Simulation summary

Ge2NbOF7 (space group P21) was studied in r²SCAN+rVV10, where its bulk modulus B equals 24 GPa.
Within r²SCAN+U, ZnNi12O6(OH)10F4 (space group Cm) is found to have a bulk modulus B of 98 GPa.
Within r2SCAN, Sc5AgIn2 (space group Cmmm) is found to have a bulk modulus B of 71 GPa.
ZnGa2SnAs4 (space group I-42m) was studied in r2SCAN, where its bulk modulus B equals 67 GPa.
alpha-NaVO3 (space group C2/c) was studied in r2SCAN, where its bulk modulus B equals 37 GPa.
NiMn2TiO6 (space group R3) was studied in r²SCAN+U, where its bulk modulus B equals 199 GPa.
Sc2Nb5Ga3Al20 (space group Cmmm) was studied in r2SCAN, where its bulk modulus B equals 118 GPa.
LiSr4CuSe2F6 (space group P-4m2) was studied in r2SCAN, where its bulk modulus B equals 64 GPa.
Within r²SCAN+rVV10, Na2Ba4O5 (space group P-1) is found to have a bulk modulus B of 67 GPa.
ZrCu2Si2 (space group Cmcm) was studied in r2SCAN, where its bulk modulus B equals 137 GPa.
Within r2SCAN, SrCuO2 (space group Cmcm) is found to have a bulk modulus B of 101 GPa.
KTmZrSe4 (space group P21/c) was studied in r²SCAN+rVV10, where its bulk modulus B equals 53 GPa.
Within r2SCAN, Ca3TeO6 (space group R3) is found to have a bulk modulus B of 113 GPa.
Within r2SCAN, CdAlAsTe (space group Pmn21) is found to have a bulk modulus B of 54 GPa.
Within r²SCAN+U, Pt2AuCrO6 (space group C2/m) is found to have a bulk modulus B of 105 GPa.
Within r2SCAN, Pt15MoS16 (space group C2/m) is found to have a bulk modulus B of 154 GPa.
Within r²SCAN+U, SrV11As8O35 (space group P4) is found to have a bulk modulus B of 30 GPa.
YHf2WRe5 (space group C2221) was studied in r2SCAN, where its bulk modulus B equals 246 GPa.
Na3AsSe3 (space group P213) was studied in r²SCAN+rVV10, where its bulk modulus B equals 23 GPa.
Within r²SCAN+rVV10, Rb2SnTe3 (space group P-1) is found to have a bulk modulus B of 13 GPa.
Within r2SCAN, Zr4TaMoC2N2 (space group Pmma) is found to have a bulk modulus B of 236 GPa.
CdZn3Sn4N8 (space group P-4) was studied in r²SCAN+rVV10, where its bulk modulus B equals 150 GPa.
2H-VS2 was studied in r²SCAN+rVV10, where its bulk modulus B equals 48 GPa.
Within r2SCAN, CuAlP4 (space group P41) is found to have a bulk modulus B of 90 GPa.
Gd3Be4ScAl4O16 (space group Pm) was studied in r2SCAN, where its bulk modulus B equals 188 GPa.
V2Mo2O11 (space group C2) was studied in r²SCAN+rVV10, where its bulk modulus B equals 99 GPa.
TaNbIr (space group Cmmm) was studied in r2SCAN, where its bulk modulus B equals 261 GPa.
La2Ru2Al2B (space group I4/mmm) was studied in PBEsol, where its bulk modulus B equals 82 GPa.
CaNdNiTaO6 (space group P-1) was studied in r²SCAN+U, where its bulk modulus B equals 169 GPa.
Within r2SCAN, ZrAgH (space group P4/nmm) is found to have a bulk modulus B of 123 GPa.
Ni3Ga2GeSi3 (space group Cm) was studied in r2SCAN, where its bulk modulus B equals 148 GPa.
Within r2SCAN, AgVMoTeO8 (space group P-1) is found to have a bulk modulus B of 23 GPa.